We ran OFR2 on monoclinic Al3GaIn2P4Sb2 (space group No. 8) (remark: doubtful: it includes the strain energy of another functional's geometry) and found that its excess enthalpy over a mechanical mixture of Cm InGa2P2Sb and Cm InAl2P2Sb is 1.708 meV/atom.
We ran LDA on monoclinic AlGa3In2P4Sb2 (space group No. 8) (remark: doubtful: it includes the strain energy of another functional's geometry) and found that its excess enthalpy over a mechanical mixture of Cm InGa2P2Sb and Cm InAl2P2Sb is 10.64 meV/atom.